First-principles data

At the GGA-PBEsol level, CoCu in P-6m2 (+1.6% uniaxial strain along [11-20], other dimensions held) (remark: doubtful) shows a uniaxial stress, positive in tension of 4.849 GPa.
At the GGA-PBEsol level, monoclinic GeSi2N4 in Pm (+3% uniaxial strain along [010], other dimensions held) shows a uniaxial stress, positive in tension of 13.49 GPa.
At the GGA-PBEsol level, trigonal magnesium zinc oxide (MgZn5O6) in P3m1 (-2% uniaxial strain along [1-100]) (remark: doubtful) shows a uniaxial stress, positive in tension of -2.259 GPa.
According to GGA-PBEsol, orthorhombic Si2GeO6 in C222 (+2.4% uniaxial strain along [100], other dimensions held) has a uniaxial stress, positive in tension of 4.507 GPa.
According to r²SCAN, Sn2GeTe3 in P-3m1 (+2% uniaxial strain along [0001], other dimensions held) has a uniaxial stress, positive in tension of 1.386 GPa.
At the r2SCAN+D3(BJ) level, rhombohedral lanthanum yttrium aluminum oxide (LaYAl2O6) in R32 (+2.4% uniaxial strain along [11-20]) shows a uniaxial stress, positive in tension of 7.696 GPa.
According to GGA-PBE, Hf2NbO6 in P-3m1 (-3.6% uniaxial strain along [0001], other dimensions held) has a uniaxial stress, positive in tension of -12.86 GPa.
According to GGA-PBEsol, cubic intermetallic CuZr in Pm-3m (-1.6% uniaxial strain along [110]) (remark: doubtful) has a uniaxial stress, positive in tension of -0.778 GPa.
At the r²SCAN level, hexagonal intermetallic YGa2 in P6/mmm (+3% uniaxial strain along [0001]) (remark: doubtful: two programs disagree under PBEsol) shows a uniaxial stress, positive in tension of 3.710 GPa.
According to r2SCAN+rVV10, trigonal Ge2BiGaTe5 in P3m1 (+3% uniaxial strain along [1-100]) has a uniaxial stress, positive in tension of 0.796 GPa.
According to r²SCAN, orthorhombic Pb3CdSeTe3 in Pmmm (-3.6% uniaxial strain along [010]) has a uniaxial stress, positive in tension of -4.972 GPa.
At the GGA-PBE level, hexagonal ordered Al3Si0.5Ge0.5 in P-6m2 (+3% uniaxial strain along [1-100], other dimensions held) shows a uniaxial stress, positive in tension of 2.682 GPa.
At the GGA-PBEsol level, trigonal yttrium lutetium oxide (YLuO3) in P3m1 (+2.4% uniaxial strain along [0001], other dimensions held) shows a uniaxial stress, positive in tension of 4.432 GPa.
At the GGA-PBEsol level, stannite Cu2HgSnSe4 in I-42m (+4.5% uniaxial strain along [001]) (remark: doubtful) shows a uniaxial stress, positive in tension of 1.650 GPa.
At the GGA-PBE level, orthorhombic gallium aluminum antimonide (Ga2AlSb3) in Imm2 (+3% uniaxial strain along [100]) shows a uniaxial stress, positive in tension of 2.011 GPa.
At the r²SCAN level, monoclinic Ge2BiSb3Te8 in Cm (+3% uniaxial strain along [010], other dimensions held) (remark: doubtful: the cells may differ in a second way, such as a distortion that only some of them made, so their differences needn't come from the stated change) shows a uniaxial stress, positive in tension of 2.012 GPa.
At the GGA-PBEsol level, tetragonal intermetallic Ni3Cu2Al5 in P4/mmm (+3% uniaxial strain along [110]) shows a uniaxial stress, positive in tension of 4.898 GPa.
At the GGA-PBE level, Ba2SrTi3O9 in Cmmm (-3.6% uniaxial strain along [010], other dimensions held) shows a uniaxial stress, positive in tension of -12.62 GPa.
According to GGA-PBEsol, rhombohedral titanium vanadium nitride (Ti3V2N5) in R-3m (+1% uniaxial strain along [0001]) has a uniaxial stress, positive in tension of 4.088 GPa.
At the GGA-PBE level, monoclinic cesium potassium mercury antimonide (CsK3Hg4Sb4) in P2/m (+1.5% uniaxial strain along [100]) shows a uniaxial stress, positive in tension of 0.434 GPa.
According to GGA-PBEsol, CrCuSeTe in P3m1 (-0.8% uniaxial strain along [0001]) (remark: doubtful) has a uniaxial stress, positive in tension of -0.410 GPa.
According to PET-OMat-S (machine-learned potential), orthorhombic intermetallic Co2PtPd in Cmmm (+2% uniaxial strain along [001], other dimensions held) has a uniaxial stress, positive in tension of 6.035 GPa.
According to GGA-PBE, hexagonal intermetallic MgAu2Al in P63/mmc (-3% uniaxial strain along [0001], other dimensions held) has a uniaxial stress, positive in tension of -5.723 GPa.
At the GGA-PBE level, orthorhombic intermetallic AuCuCd2Pb2 in F222 (+3% uniaxial strain along [001], other dimensions held) (remark: doubtful) shows a uniaxial stress, positive in tension of 1.806 GPa.
At the GGA-PBE level, orthorhombic ordered Hf0.75Zr0.25O2 in Pmm2 (+3% uniaxial strain along [010], other dimensions held) shows a uniaxial stress, positive in tension of 9.713 GPa.
According to DFT-LDA, wurtzite cadmium(II) selenide (+3% uniaxial strain along [11-20], other dimensions held) has a uniaxial stress, positive in tension of 2.292 GPa.
According to GGA-PBEsol, Ga6SbBi5 in Cm (-3% uniaxial strain along [010]) has a uniaxial stress, positive in tension of -1.897 GPa.
At the GGA-PBE level, orthorhombic MnNiGe in Pnma (+3.6% uniaxial strain along [010], other dimensions held) (remark: doubtful) shows a uniaxial stress, positive in tension of 6.678 GPa.
At the GGA-PBE level, orthorhombic Sr2CuO3 (distrontium copper trioxide) in Immm (+1.5% uniaxial strain along [010]) (remark: doubtful) shows a uniaxial stress, positive in tension of 2.086 GPa.
According to DFT-LDA, hexagonal intermetallic AlCu in P-6m2 (+2% uniaxial strain along [1-100], other dimensions held) (remark: doubtful) has a uniaxial stress, positive in tension of 3.735 GPa.
According to DFT-LDA, Al2InGaO6 in P-3m1 (+2.25% uniaxial strain along [0001], other dimensions held) has a uniaxial stress, positive in tension of 7.832 GPa.
According to GGA-PBEsol, 19H-carborundum (+4.5% uniaxial strain along [0001]) has a uniaxial stress, positive in tension of 21.94 GPa.